First-principles data

Calculations on Re3TiSc2 (R-3m) with r2SCAN yield a mass per unit volume of 11.05 g/cm³, a ΔE vs. competing phases of 5 meV/atom, an atomization energy per atom of 6.24 eV atom⁻¹ and a total density of states (TDOS) at E_F of 1.00 per eV per atom. With ensemble Monte Carlo (on r2SCAN's valleys corrected by HSE06), we obtain for cadmium germanium phosphide chalcopyrite a percentage fall in electron velocity from its maximum on doubling the field of 32 %, a peak drift velocity v_p of electrons of 1.665 10⁷ cm/s, a field E at which electron v_d reaches 90% of v_max of 5.7 kV/cm, a longitudinal electron mobility (∥ E, Monte Carlo) of 3800 cm² V⁻¹ s⁻¹, an electric field at peak electron drift velocity of 8.1 kV/cm and an average energy per electron in an electric field of 100 kV/cm of 0.395 eV. Calculations on NaGe2Te3 (C2/m) (temperature: 300) with Boltzmann equation in PET-MAD, on a structure that the potential relaxed and DFT didn't yield a wave-like tunneling fraction of κ_L at room temperature from the Boltzmann transport equation with a machine learning potential of 26.39 %, a 4ph share of the total scattering rate of heat-carrying phonons at room temperature (phonon BTE with an ML potential) of 10.7 %, a phonon mean free path at which the normalized cumulative κ_L reaches 0.5 (BTE with an MLFF, T = 300 K) of 7.6 nm, a MLIP lattice thermal conductivity in the a direction at room temperature from the phonon BTE of 0.76 W/mK, a κ_ph,b (300 K, MLIP + BTE) of 0.81 W/mK and a κ_L,c(300 K) from MLIP + phonon BTE of 0.41 W/mK. Calculations on CdCu2SiSe4 (Pmn21) with derived from AMSET without the carriers' screening of phonons (r2SCAN's bands fitted to HSE06's, with spin-orbit coupling), and from the phonons' Boltzmann equation (r2SCAN+rVV10) yield a ZT_max (n-type, T = 600 K, κ_ph scaled from 300 K) of 0.24. With r2SCAN, with independent particles, we obtain for Sn2Cu2Y (P4/nmm) an Im(ñ) of the film at 193 nm of 2.20 and an index of refraction of the film at 193 nm of 1.11. With r2SCAN, we obtain for zinc-blende ZnS (F-43m) a LTC in the direction of easiest heat flow at room temperature from the phonon Boltzmann equation at the r2SCAN level of 36.10 W/mK. With HSE06+D3, we obtain for alpha-germanium monoselenide a formation energy per atom of -0.27 eV atom⁻¹. Experimentally, it has a formation enthalpy of -50.3 kJ/mol (298.15 K, fluorine combustion calorimetry). Calculations on the (10-11) surface of Zn3Al2SeS5 (R3) with r2SCAN+rVV10 yield a surface energy γ of 0.81 J/m².